DFT results

- tetragonal Y4P2SeS2 (P-42m, tetragonal): PBE highest Gamma-point phonon wavenumber of the calculated cell 350.2 cm^-1, ΔH_mix relative to Y4P2Se3 (P-43m) and Y4P2S3 (P-43m) -2.580 meV/atom
- trigonal Si3Ge2Sn (P3m1, trigonal): PBE (remark: doubtful: it includes the strain energy of another functional's geometry) formation energy per atom 0.11 eV per atom
- cubic Cs2AgAlCl6 (Fm-3m, cubic), neutral Ag vacancy defect, 40-atom supercell, referenced to the pure elements: PBEsol formation energy 0.80 eV
- tetragonal ordered Ca2Si0.5Ge0.5 (P4/mmm, tetragonal), P dopant on a Ge site, substitution level 1/4: PBE (remark: doubtful: it includes the strain energy of another functional's geometry) substitution energy -0.76 eV
- hexagonal Ga3N2P (P63mc, hexagonal), C dopant on a N site (site 1 of 2), with 25% carbon: LDA D(E) averaged from about 0.4 eV below to about 0.4 eV above EF 0.123 states/eV per atom
- monoclinic SnGeBi4Te8 (C2/m, monoclinic): r²SCAN (remark: doubtful) hole eff. mass (directional harmonic avg.) 0.378 m0
- InGa2N3 (Cmc21), (100) surface, 14.9 Å film: revPBE+D3(BJ) calculated band gap 1.27 eV
- rhombohedral InGaZnO4 (R3m, rhombohedral): MACE-MPA-0 (machine-learned potential) V/N 12.2 Å3/atom
- beta-TaNO(001) surface (P21/c, monoclinic), thickness t = 7.7 Å: PBE ionisation energy 6.84 eV
- HfTiGe2Si2 (F222), (110) surface, 8.6 Å film: PBE work function Φ 4.08 eV
- tetragonal SrAu2O4 (I41/a, tetragonal), neutral Au vacancy defect, 28 atoms/cell: PBE+D3(BJ) calculated widest DOS gap near the Fermi level EF 1.171 eV, calculated ε(lowest unoccupied) − ε(highest occupied) 0.000 eV
- TiWN (P3m1), neutral W vacancy, 27-atom cell, from the pure elements: r²SCAN (remark: doubtful: it includes the strain energy of another functional's geometry) formation energy 1.67 eV
- orthorhombic PdAuSn8(010) surface (C222, orthorhombic), thickness t = 11.6 Å: PBEsol mean NN distance 2.771 angstrom, geometric slab thickness excluding atomic radii 8.583 angstrom, smallest interatomic separation 2.731 angstrom
- CoNi2S4 (Fddd), Fe substituting for Co, 1 in 4: optB88-vdW (remark: doubtful) D(E) averaged from about 0.4 eV below to about 0.4 eV above EF 0.505 states/eV per atom
- rhombohedral PdAu(11-20) surface (R-3m, rhombohedral), thickness t = 8.6 Å: PBE work function Φ 5.06 eV
- orthorhombic PtSi(100) surface (Pnma, orthorhombic), thickness t = 11.3 Å: PBE work function Φ 4.96 eV; vs expt.: PtSi (Pnma): work function 4.97 eV
- Sn2SSe3 (P21/m), sheet, 1 layer: rev-vdW-DF2 (remark: doubtful) ionisation energy 6.30 eV
- InGaAl2O6 (P-3m1), (10-10) surface, 5.5 Å film: HSE06@PBE calculated band gap 3.33 eV
- tetragonal Pb2SnTiO6(100) surface (I4/m, tetragonal), thickness t = 11.4 Å: HSE06 ionisation energy 6.69 eV
- monoclinic Be4CuAl (Cm, monoclinic), neutral Be vacancy defect (12-fold site), 36-atom supercell at -4.5% equibiaxial strain parallel to (110), pure elements as reservoirs: PW91 (remark: doubtful: it includes the strain energy of another functional's geometry) formation energy 0.21 eV
- orthorhombic MgZnSc2Al2O8 (Imm2, orthorhombic): PBEsol V/N 10.7 Å3/atom
- ScGaAl2P4 (P4/mmm), under +3% of biaxial strain in the (001) plane: vdW-DF-cx D(E) averaged from about 0.4 eV below to about 0.4 eV above EF 0.278 states/eV per atom
- trigonal ordered Al0.5Ga0.5N(11-20) surface (P3m1, trigonal), thickness t = 6.3 Å: PBE conduction band minimum below the vacuum level 3.68 eV
- trigonal Pt2Si (P31m, trigonal), Ag dopant on a Pt site (11-fold site), substitution level 1/18: r²SCAN D(E) averaged from about 0.4 eV below to about 0.4 eV above EF 0.129 states/eV per atom